Relaxed structures from a DFT study of interstitial O near the interface of monoclinic ZrO2(001) on amorphous SiO2

They can include metastable forms and reference structures, such as a clean host or a free molecule. Learned potentials proposed many of the starting structures, and made any amorphous part.

A periodic cell (O179Si39Zr50, charge -1, net moment 1 μB), relaxed in r2SCAN:
268
Lattice="11.5549 0 0 0.1303 11.6515 0 0 0 26.6745" pbc="T T T"
O 0.582 4.111 0.042
O 10.645 1.835 0.088
O 2.939 8.69 0.096
O 8.056 8.914 0.094
O 3.521 11.4 0.067
O 1.198 6.8 0.194
O 6.236 4.186 0.302
O 2.832 2.286 0.481
O 9.786 5.339 0.53
O 0.633 9.384 0.485
O 7.532 0.226 0.661
O 5.52 7.055 0.699
Zr 5.75 11.455 0.726
Zr 3.604 6.816 1.006
Zr 10.122 9.072 0.973
Zr 0.842 2.247 1.239
Zr 7.862 4.516 1.22
Zr 9.229 0.795 1.386
Zr 4.81 3.194 1.405
Zr 0.18 5.63 1.592
Zr 6.901 8.01 1.639
Zr 2.494 10.165 1.573
O 1.265 0.32 1.782
O 8.425 2.71 1.786
O 3.711 4.913 1.781
O 5.913 9.74 1.873
O 10.776 7.424 2.018
O 5.558 1.441 2.378
O 7.847 6.2 2.439
O 10.248 10.77 2.385
O 0.95 3.806 2.551
O 3.349 8.423 2.599
O 10.95 1.753 2.749
O 8.715 8.726 2.729
O 6.388 4.022 2.835
O 1.768 6.306 2.82
O 3.961 11.033 2.784
O 3.583 2.84 3.239
O 10.444 5.166 3.234
O 8.304 0.603 3.295
O 1.28 9.809 3.263
O 5.917 7.554 3.436
Zr 0.275 0.015 3.677
Zr 7.241 2.305 3.731
Zr 2.683 4.627 3.741
Zr 9.594 7.027 3.741
Zr 4.952 9.35 3.848
Zr 4.056 1.018 4.056
Zr 1.802 7.996 4.146
Zr 8.851 10.405 4.062
Zr 10.968 3.389 4.171
Zr 6.399 5.7 4.191
O 6.757 10.394 4.262
O 1.988 0.769 4.449
O 8.957 3.08 4.528
O 4.386 5.394 4.524
O 11.338 7.591 4.61
O 10.681 10.675 5.035
O 5.934 1.341 5.072
O 1.328 3.658 5.128
O 8.292 6.019 5.099
O 3.637 8.286 5.193
O 11.275 1.5 5.372
O 6.692 3.799 5.418
O 2.11 6.104 5.45
O 9.069 8.514 5.415
O 4.405 10.852 5.389
O 6.199 8.938 5.631
O 3.631 2.08 5.93
O 1.383 9.08 5.929
O 8.387 11.418 5.908
O 10.589 4.46 5.969
O 6.03 6.522 6.14
Zr 1.63 1.737 6.342
Zr 6.409 10.969 6.338
Zr 8.555 4.148 6.393
Zr 3.981 6.393 6.444
Zr 10.974 8.68 6.413
Zr 9.988 0.45 6.72
Zr 5.368 2.75 6.743
Zr 0.791 5.101 6.81
Zr 7.669 7.605 6.804
Zr 3.161 9.729 6.774
O 2.19 11.54 7.117
O 9.062 2.302 7.195
O 4.396 4.547 7.204
O 11.469 6.909 7.297
O 10.953 10.402 7.618
O 6.234 1.049 7.704
O 7.282 9.532 7.694
O 1.659 3.385 7.759
O 8.587 5.782 7.76
O 4.055 8.03 7.824
O 0.107 1.29 8.004
O 7.073 3.67 8.034
O 4.865 10.541 7.996
O 2.481 5.959 8.104
O 9.508 8.225 8.124
O 8.848 0.104 8.545
O 1.976 9.343 8.525
O 4.285 2.434 8.591
O 11.197 4.719 8.645
O 6.649 7.133 8.687
Zr 1.046 11.164 8.937
Zr 7.949 1.905 8.957
Zr 3.343 4.234 9.042
Zr 10.308 6.556 9.135
Zr 5.732 8.926 9.101
Zr 4.715 0.595 9.336
Zr 9.233 9.923 9.35
Zr 0.134 2.915 9.414
Zr 7.144 5.285 9.413
Zr 2.493 7.621 9.498
O 2.709 0.181 9.762
O 5.14 4.955 9.933
O 9.697 2.409 9.976
O 0.528 7.144 9.998
O 7.44 9.324 10.177
O 11.176 10.201 10.177
O 6.601 0.854 10.309
O 1.998 3.189 10.363
O 8.983 5.361 10.373
O 4.402 7.824 10.486
O 0.447 0.965 10.598
O 7.356 3.328 10.581
O 5.183 10.338 10.642
O 2.849 5.627 10.704
O 9.753 7.856 10.896
O 4.313 1.647 11.128
O 2.057 8.989 11.148
O 8.941 11.105 11.177
O 11.311 3.929 11.311
Zr 2.291 1.215 11.6
Zr 9.246 3.678 11.641
O 6.742 6.282 11.64
Zr 4.742 5.987 11.706
Zr 6.146 2.221 11.836
Zr 11.612 8.319 11.786
Zr 7.109 10.504 11.844
Zr 10.752 11.649 11.844
Zr 3.796 9.58 11.971
Zr 1.536 4.643 12.089
O 3.039 11.283 12.49
O 5.007 3.887 12.565
O 1.459 6.954 12.612
Zr 8.457 7.147 12.566
O 11.029 9.948 12.728
O 7.745 8.946 12.805
O 9.664 1.678 12.91
O 2.534 2.928 12.931
O 7.216 0.719 12.997
O 7.644 3.134 13.112
O 9.438 5.032 13.131
O 3.968 7.845 13.111
O 0.628 0.634 13.213
O 5.459 10.608 13.231
O 3.296 5.485 13.353
O 10.573 7.177 13.389
Si 3.999 3.127 13.611
O 4.757 1.618 13.691
Si 8.266 1.764 13.731
O 0.464 4.858 13.729
Si 2.695 6.967 13.654
Si 10.658 5.647 14.035
Si 4.998 0.082 14.34
O 1.529 9.876 14.321
Si 0.756 11.348 14.516
O 8.158 6.915 14.564
O 3.914 3.585 15.118
O 2.238 7.462 15.138
O 10.805 11.069 15.11
O 3.88 11.179 15.159
O 8.178 1.736 15.36
O 6.093 0.288 15.503
O 10.454 5.364 15.629
Si 1.57 8.864 15.606
O 9.013 9.159 15.731
O 1.426 0.36 15.792
Si 8.323 7.691 15.947
O 11.593 8.735 16.095
Si 10.405 9.857 16.119
Si 6.874 1.427 16.321
Si 2.845 11.21 16.375
O 5.981 2.778 16.552
Si 4.586 3.625 16.569
O 6.866 7.864 16.606
O 2.442 9.665 16.732
O 4.757 5.196 16.901
O 9.173 6.937 17.137
Si 10.373 5.856 17.162
O 3.345 0.315 17.645
O 3.483 2.981 17.555
O 0.225 6.535 17.593
O 10.316 10.478 17.596
O 7.219 0.801 17.775
O 4.629 7.778 17.77
Si 6.138 8.394 17.923
O 6.379 9.986 17.965
Si 4.246 6.218 18.053
O 10.136 4.708 18.327
O 2.672 6.075 18.303
Si 3.051 1.705 18.43
O 1.481 1.738 18.784
Si 7.075 11.197 18.789
Si 1.213 6.443 18.86
Si 10.127 10.743 19.163
O 6.687 7.813 19.349
O 5.054 5.738 19.368
O 10.783 0.449 19.548
O 8.523 10.832 19.45
O 1.268 7.847 19.639
O 3.988 1.751 19.73
Si 10.819 4.441 19.804
O 0.646 5.293 19.85
O 5.984 11.509 19.941
Si 0.377 1.508 19.95
O 10.819 9.549 20.022
O 11.156 2.903 20.128
Si 6.206 6.514 20.183
O 7.458 5.536 20.412
Si 0.718 9.044 20.547
O 1.826 10.243 20.498
Si 4.834 0.822 20.736
O 9.865 4.903 21.029
O 1.186 1.011 21.287
O 3.692 0.014 21.597
O 5.834 1.777 21.559
Si 8.391 5.05 21.639
O 5.538 6.889 21.619
Si 2.219 11.342 21.643
O 5.289 4.266 22.081
O 0.586 8.573 22.096
O 7.798 3.617 22.191
Si 6.289 3.042 22.436
Si 5.103 5.758 22.695
O 8.362 6.207 22.794
O 1.762 10.689 23.076
O 3.604 5.88 23.215
Si 0.794 9.409 23.469
O 6.119 2.5 23.959
O 6.073 5.886 23.985
O 10.911 9.887 24.007
Si 7.477 6.649 24.099
O 7.228 8.223 24.32
O 10.26 0.687 24.376
O 1.735 4.7 24.396
O 11.378 2.979 24.463
O 8.407 10.48 24.532
O 3.602 1.424 24.634
Si 3.245 5.18 24.645
O 1.395 8.473 24.64
O 10.809 5.499 24.8
Si 9.935 10.847 24.849
Si 4.866 2.434 24.967
O 4.181 3.892 24.98
Si 0.36 4.366 25.112
Si 11.241 1.595 25.247
Si 7.394 9.492 25.344
O 8.246 6.064 25.407
O 1.184 1.028 25.673
O 3.463 6.202 25.819
Si 9.812 6.242 25.834
O 6.061 10.28 25.761
Si 2.811 1.072 26.014
O 10.254 7.759 26.038
Si 1.437 8.282 26.247
O 5.3 1.838 26.424
O 10.09 10.847 26.462

A periodic cell (O179Si39Zr50, charge -1, net moment 1 μB), relaxed in r2SCAN:
268
Lattice="11.5549 0 0 0.1303 11.6515 0 0 0 26.6745" pbc="T T T"
O 0.564 4.107 0.044
O 10.625 1.837 0.084
O 2.917 8.687 0.097
O 8.034 8.903 0.107
O 3.504 11.396 0.053
O 1.188 6.791 0.181
O 6.224 4.181 0.286
O 2.808 2.276 0.477
O 9.77 5.341 0.538
O 0.615 9.379 0.481
O 7.522 0.26 0.597
Zr 5.749 11.478 0.69
O 5.482 7.035 0.837
Zr 3.545 6.804 1.024
Zr 10.105 9.076 0.98
Zr 0.82 2.238 1.236
Zr 7.842 4.517 1.216
Zr 9.21 0.787 1.381
Zr 4.793 3.196 1.386
Zr 0.164 5.621 1.589
Zr 2.465 10.167 1.557
O 3.66 4.884 1.749
Zr 6.893 8.031 1.686
O 1.237 0.309 1.773
O 8.409 2.712 1.786
O 5.942 9.794 1.895
O 10.767 7.416 2.01
O 5.534 1.442 2.358
O 10.222 10.776 2.382
O 7.827 6.196 2.458
O 0.937 3.8 2.55
O 3.353 8.433 2.596
O 10.93 1.744 2.747
O 8.72 8.721 2.728
O 6.363 4.021 2.818
O 1.775 6.318 2.793
O 3.935 11.043 2.773
O 3.579 2.85 3.24
O 10.441 5.161 3.238
O 8.218 0.567 3.257
O 1.272 9.803 3.258
O 5.997 7.652 3.555
Zr 7.219 2.301 3.712
Zr 2.667 4.63 3.731
Zr 9.606 7.032 3.734
Zr 0.373 11.648 3.677
Zr 4.929 9.432 3.804
Zr 4.029 1.04 4.051
Zr 8.769 10.404 4.09
Zr 10.967 3.377 4.171
Zr 6.384 5.706 4.173
Zr 1.823 7.999 4.154
O 1.975 0.765 4.432
O 8.954 3.042 4.517
O 4.375 5.426 4.47
O 6.755 10.166 4.456
O 11.348 7.596 4.587
O 10.65 10.643 5.03
O 5.918 1.327 5.053
O 1.329 3.663 5.121
O 8.31 5.977 5.121
O 3.705 8.305 5.197
O 11.272 1.483 5.365
O 6.685 3.788 5.395
O 2.111 6.119 5.436
O 9.05 8.459 5.414
O 4.437 10.812 5.375
O 3.627 2.067 5.926
O 1.395 9.056 5.918
O 8.388 11.474 5.904
O 10.591 4.428 5.973
O 6.033 6.499 6.092
Zr 1.622 1.732 6.343
Zr 8.561 4.071 6.383
Zr 3.979 6.407 6.433
Zr 10.97 8.691 6.395
Zr 6.408 11.044 6.377
Zr 10.006 0.436 6.738
Zr 5.36 2.768 6.742
Zr 0.789 5.106 6.817
Zr 7.788 7.348 6.773
O 6.403 8.924 6.816
Zr 3.167 9.731 6.791
O 2.163 11.529 7.085
O 9.071 2.282 7.189
O 4.395 4.56 7.18
O 11.431 6.916 7.283
O 10.968 10.375 7.611
O 6.244 1.1 7.693
O 1.661 3.388 7.749
O 8.65 5.682 7.785
O 4.018 8.005 7.839
O 0.126 1.299 7.997
O 7.073 3.663 8.029
O 4.767 10.606 7.99
O 2.47 5.952 8.083
O 9.42 8.221 8.107
O 7.386 10.208 8.079
O 1.972 9.35 8.519
O 9.016 0.18 8.63
O 4.284 2.446 8.585
O 11.231 4.74 8.661
O 6.729 7.091 8.68
Zr 1.049 11.165 8.937
Zr 7.969 1.905 8.973
Zr 3.345 4.238 9.036
Zr 5.815 8.928 8.972
Zr 10.32 6.569 9.152
Zr 4.725 0.592 9.334
Zr 0.148 2.922 9.419
Zr 7.16 5.258 9.45
Zr 9.21 9.912 9.391
Zr 2.527 7.624 9.487
O 2.704 0.203 9.749
O 5.15 4.958 9.922
O 9.712 2.465 9.969
O 0.539 7.154 9.98
O 11.198 10.205 10.184
O 6.624 0.869 10.291
O 7.459 9.16 10.255
O 2.015 3.197 10.358
O 9.006 5.385 10.412
O 4.44 7.831 10.455
O 0.444 0.979 10.598
O 7.375 3.332 10.593
O 5.231 10.341 10.587
O 2.857 5.64 10.687
O 9.783 7.884 10.882
O 4.324 1.635 11.13
O 2.084 8.985 11.124
O 8.933 11.066 11.185
O 11.333 3.929 11.326
Zr 2.297 1.212 11.597
Zr 9.265 3.682 11.662
Zr 4.755 6.009 11.689
O 6.757 6.264 11.65
Zr 6.156 2.207 11.836
Zr 11.641 8.332 11.77
Zr 7.112 10.443 11.844
Zr 10.76 11.64 11.837
Zr 3.837 9.578 11.914
Zr 1.556 4.65 12.088
O 3.044 11.265 12.455
O 5.02 3.878 12.552
O 1.477 6.965 12.601
Zr 8.473 7.152 12.56
O 11.042 9.949 12.729
O 9.668 1.659 12.899
O 2.545 2.928 12.926
O 7.777 8.944 12.874
O 7.218 0.696 12.986
O 7.653 3.115 13.117
O 3.988 7.855 13.08
O 0.636 0.63 13.204
O 9.456 5.021 13.154
O 5.456 10.592 13.21
O 3.32 5.498 13.337
O 10.586 7.175 13.366
Si 4.014 3.12 13.598
Si 2.718 6.98 13.636
O 4.765 1.607 13.687
Si 8.268 1.737 13.723
O 0.491 4.873 13.731
Si 10.68 5.655 14.036
Si 5.003 0.067 14.324
O 1.535 9.876 14.313
Si 0.761 11.344 14.508
O 8.18 6.896 14.561
O 3.928 3.588 15.104
O 2.264 7.467 15.123
O 10.811 11.064 15.106
O 3.881 11.169 15.143
O 8.184 1.707 15.353
O 6.098 0.263 15.49
O 10.487 5.382 15.634
Si 1.579 8.861 15.594
O 9.019 9.15 15.733
O 1.432 0.358 15.782
Si 8.329 7.68 15.94
O 11.6 8.722 16.076
Si 10.414 9.847 16.109
Si 6.877 1.403 16.309
Si 2.85 11.203 16.361
O 5.982 2.754 16.54
Si 4.592 3.61 16.558
O 6.868 7.853 16.591
O 2.443 9.661 16.725
O 4.767 5.177 16.904
O 9.172 6.93 17.139
Si 10.381 5.863 17.167
O 3.483 2.966 17.537
O 3.354 0.304 17.633
O 0.224 6.552 17.614
O 10.335 10.468 17.588
O 7.22 0.783 17.766
O 4.631 7.76 17.762
Si 6.14 8.379 17.91
O 6.377 9.971 17.959
Si 4.248 6.201 18.05
O 10.145 4.707 18.325
O 2.674 6.058 18.3
Si 3.054 1.692 18.416
O 1.485 1.721 18.775
Si 7.079 11.18 18.78
Si 1.222 6.436 18.87
Si 10.134 10.73 19.153
O 6.69 7.799 19.337
O 5.053 5.728 19.37
O 8.528 10.813 19.436
O 10.786 0.436 19.549
O 3.993 1.74 19.716
O 1.295 7.835 19.658
Si 10.823 4.434 19.802
Si 0.38 1.498 19.942
O 0.65 5.285 19.858
O 5.99 11.495 19.936
O 10.828 9.533 20.008
O 11.16 2.894 20.116
Si 6.207 6.507 20.177
O 7.46 5.531 20.412
Si 0.725 9.038 20.545
O 1.829 10.24 20.497
Si 4.839 0.812 20.723
O 9.865 4.887 21.03
O 1.19 1.009 21.282
O 5.838 1.771 21.544
O 3.697 0.01 21.591
Si 8.391 5.042 21.639
O 5.54 6.884 21.615
Si 2.223 11.341 21.639
O 5.274 4.26 22.066
O 0.579 8.577 22.096
O 7.788 3.614 22.192
Si 6.277 3.038 22.423
Si 5.096 5.751 22.685
O 8.365 6.196 22.798
O 1.763 10.691 23.074
O 3.599 5.881 23.211
Si 0.788 9.416 23.465
O 6.09 2.499 23.945
O 6.069 5.864 23.974
O 10.909 9.901 24.006
Si 7.47 6.631 24.097
O 7.215 8.204 24.326
O 10.229 0.693 24.378
O 1.724 4.731 24.413
O 11.38 2.979 24.46
O 8.396 10.458 24.534
O 3.571 1.429 24.623
Si 3.241 5.199 24.649
O 1.382 8.474 24.635
O 10.789 5.494 24.805
Si 9.919 10.846 24.848
Si 4.838 2.438 24.95
O 4.159 3.897 24.984
Si 0.349 4.37 25.114
Si 11.221 1.597 25.243
Si 7.382 9.472 25.348
O 8.23 6.051 25.413
O 1.159 1.017 25.67
O 3.487 6.224 25.816
Si 9.795 6.241 25.839
O 6.045 10.259 25.758
Si 2.787 1.068 26.005
O 10.235 7.759 26.038
Si 1.418 8.278 26.24
O 5.276 1.837 26.405
O 10.074 10.843 26.462

A periodic cell (O179Si39Zr50, charge -1, net moment 1 μB), relaxed in r2SCAN:
268
Lattice="11.5549 0 0 0.1303 11.6515 0 0 0 26.6745" pbc="T T T"
O 10.643 1.827 0.078
O 0.57 4.111 0.06
O 2.931 8.714 0.096
O 8.045 8.923 0.116
O 3.56 11.429 0.099
O 7.542 0.39 0.245
O 1.214 6.802 0.21
O 6.279 4.21 0.376
O 2.803 2.3 0.507
O 0.623 9.381 0.5
O 9.752 5.328 0.565
Zr 5.839 11.514 0.646
O 5.508 7.085 0.788
Zr 3.588 6.825 1.01
Zr 10.118 9.065 1.01
Zr 9.163 0.717 1.268
Zr 0.812 2.235 1.258
Zr 7.882 4.462 1.338
Zr 4.824 3.206 1.446
Zr 0.169 5.627 1.602
Zr 2.476 10.181 1.567
Zr 6.897 8.054 1.705
O 1.243 0.314 1.795
O 8.436 2.612 1.831
O 3.709 4.927 1.795
O 5.941 9.823 1.898
O 10.774 7.423 2.042
O 5.483 1.418 2.353
O 10.235 10.812 2.402
O 7.815 6.192 2.508
O 0.936 3.808 2.566
O 3.339 8.421 2.59
O 8.725 8.744 2.745
O 7.865 0.281 2.846
O 10.922 1.751 2.771
O 1.755 6.314 2.83
O 3.891 11.018 2.844
O 6.418 3.933 2.914
O 10.446 5.175 3.245
O 3.56 2.859 3.252
O 1.267 9.8 3.274
O 5.96 7.631 3.538
Zr 7.339 2.082 3.721
Zr 2.662 4.642 3.749
Zr 0.345 11.645 3.688
Zr 9.584 7.039 3.753
Zr 4.901 9.413 3.793
Zr 4.01 1.052 4.046
Zr 8.723 10.464 4.148
Zr 10.959 3.387 4.173
Zr 6.397 5.669 4.206
Zr 1.794 8.001 4.153
O 1.965 0.768 4.453
O 8.928 3.204 4.464
O 4.379 5.402 4.524
O 6.708 10.139 4.522
O 11.34 7.587 4.617
O 8.649 0.832 5.052
O 5.892 1.29 5.067
O 1.326 3.673 5.143
O 10.673 10.586 5.067
O 8.284 5.978 5.163
O 3.676 8.3 5.199
O 11.286 1.493 5.381
O 9.034 8.411 5.401
O 4.4 10.782 5.409
O 6.665 3.819 5.501
O 2.102 6.119 5.461
O 3.626 2.08 5.938
O 10.589 4.439 5.997
O 1.374 9.053 5.951
O 6.006 6.605 6.109
Zr 1.611 1.747 6.338
O 8.373 10.889 6.293
Zr 8.549 4.108 6.401
Zr 3.968 6.398 6.435
Zr 10.919 8.718 6.382
Zr 6.279 11.019 6.396
Zr 9.937 0.472 6.712
Zr 5.366 2.77 6.749
Zr 0.772 5.119 6.827
Zr 7.752 7.401 6.819
Zr 3.113 9.717 6.787
O 6.649 9.114 7.135
O 2.175 11.541 7.111
O 9.089 2.325 7.249
O 4.398 4.563 7.213
O 11.414 6.93 7.306
O 6.268 1.054 7.708
O 10.961 10.379 7.693
O 1.648 3.399 7.772
O 8.629 5.713 7.835
O 4.01 8.02 7.835
O 0.104 1.304 8.004
O 4.815 10.607 8.008
O 7.068 3.655 8.091
O 2.465 5.96 8.113
O 9.412 8.27 8.086
O 8.934 0.153 8.618
O 4.291 2.438 8.6
O 1.99 9.366 8.565
O 11.211 4.751 8.691
O 6.706 7.085 8.782
Zr 1.076 11.208 8.935
Zr 7.976 1.915 8.995
Zr 3.333 4.236 9.046
Zr 5.694 8.859 9.024
Zr 10.301 6.585 9.135
Zr 4.721 0.609 9.352
Zr 0.141 2.927 9.426
Zr 9.446 9.953 9.373
Zr 7.142 5.248 9.505
Zr 2.494 7.618 9.51
O 2.717 0.227 9.758
O 7.44 9.648 9.75
O 9.711 2.453 9.999
O 5.127 4.915 9.959
O 0.522 7.159 10.005
O 6.617 0.856 10.332
O 11.319 10.209 10.271
O 2.008 3.191 10.378
O 9.002 5.445 10.505
O 4.422 7.791 10.477
O 0.449 0.992 10.621
O 7.391 3.322 10.637
O 5.173 10.303 10.599
O 2.84 5.629 10.717
O 9.756 7.982 10.812
O 4.332 1.642 11.154
O 2.101 8.95 11.179
O 9.014 11.056 11.206
O 11.323 3.926 11.345
Zr 2.307 1.212 11.612
O 6.732 6.168 11.639
Zr 9.273 3.666 11.696
Zr 4.728 5.965 11.726
Zr 7.102 10.549 11.673
Zr 0.097 8.345 11.785
Zr 6.158 2.222 11.876
Zr 10.8 11.647 11.905
Zr 3.851 9.552 11.981
Zr 1.549 4.634 12.108
Zr 8.475 7.09 12.446
O 7.56 8.819 12.419
O 3.052 11.253 12.462
O 5.011 3.866 12.607
O 1.466 6.961 12.644
O 11.045 9.936 12.788
O 9.683 1.667 12.937
O 2.539 2.91 12.947
O 7.242 0.688 12.979
O 3.999 7.807 13.117
O 0.678 0.647 13.236
O 7.645 3.103 13.162
O 9.423 4.983 13.206
O 5.503 10.604 13.175
O 10.566 7.131 13.274
O 3.291 5.468 13.375
Si 4 3.091 13.636
O 4.764 1.584 13.715
O 0.475 4.851 13.745
Si 2.709 6.958 13.672
Si 8.275 1.726 13.75
Si 10.668 5.646 14.025
Si 5.039 0.035 14.325
O 1.57 9.892 14.341
O 8.172 7.032 14.463
Si 0.824 11.371 14.546
O 3.893 3.544 15.142
O 2.264 7.469 15.155
O 3.945 11.075 15.151
O 10.875 11.124 15.154
O 8.198 1.688 15.379
O 6.127 0.245 15.494
O 10.485 5.433 15.627
Si 1.588 8.869 15.618
O 9.03 9.229 15.674
O 1.533 0.387 15.788
Si 8.33 7.758 15.874
O 11.596 8.742 16.064
Si 10.43 9.886 16.112
Si 6.883 1.389 16.329
Si 2.919 11.184 16.374
O 5.983 2.739 16.543
O 6.871 7.916 16.534
Si 4.592 3.594 16.58
O 2.443 9.666 16.759
O 4.769 5.169 16.89
O 9.168 7.002 17.076
Si 10.371 5.926 17.155
O 3.439 0.301 17.627
O 3.5 2.968 17.586
O 0.213 6.605 17.614
O 10.325 10.46 17.605
O 4.647 7.751 17.734
O 7.213 0.775 17.791
Si 6.153 8.375 17.886
Si 4.248 6.198 18.032
O 6.372 9.967 17.984
O 10.126 4.766 18.308
O 2.669 6.073 18.269
Si 3.083 1.667 18.433
O 1.508 1.649 18.763
Si 7.075 11.172 18.809
Si 1.225 6.46 18.858
Si 10.134 10.723 19.173
O 6.717 7.757 19.29
O 5.043 5.719 19.354
O 8.528 10.804 19.457
O 10.781 0.433 19.562
O 3.999 1.724 19.745
O 1.32 7.851 19.656
Si 10.823 4.449 19.771
O 0.646 5.305 19.834
Si 0.389 1.491 19.929
O 11.186 2.904 20.038
O 10.836 9.527 20.021
O 5.993 11.482 19.97
Si 6.215 6.484 20.152
O 7.46 5.499 20.389
O 1.828 10.256 20.507
Si 0.739 9.042 20.555
Si 4.842 0.801 20.76
O 9.868 4.864 21.012
O 1.188 1.025 21.286
O 3.691 0.01 21.623
O 5.842 1.761 21.575
Si 8.394 5.029 21.624
O 5.552 6.878 21.586
Si 2.215 11.352 21.657
O 5.28 4.259 22.059
O 0.604 8.567 22.101
O 7.794 3.606 22.191
Si 6.282 3.041 22.438
Si 5.104 5.756 22.669
O 8.37 6.197 22.766
O 1.746 10.698 23.085
O 3.607 5.896 23.195
Si 0.791 9.407 23.475
O 6.097 2.525 23.965
O 6.08 5.874 23.953
O 10.899 9.87 23.999
Si 7.488 6.631 24.078
O 7.239 8.203 24.313
O 10.274 0.672 24.379
O 1.728 4.761 24.422
O 11.432 2.964 24.466
O 8.403 10.452 24.522
Si 3.247 5.228 24.642
O 1.385 8.474 24.65
O 3.586 1.455 24.653
O 10.789 5.475 24.831
Si 9.925 10.833 24.839
Si 4.843 2.476 24.971
O 4.171 3.935 24.985
Si 0.364 4.366 25.129
Si 11.261 1.58 25.248
Si 7.391 9.466 25.343
O 8.244 6.048 25.385
O 1.191 0.995 25.692
O 6.038 10.226 25.748
O 3.496 6.26 25.801
Si 9.787 6.222 25.86
Si 2.816 1.088 26.045
O 10.24 7.734 26.082
Si 1.433 8.286 26.258
O 5.273 1.899 26.433
O 10.083 10.819 26.456
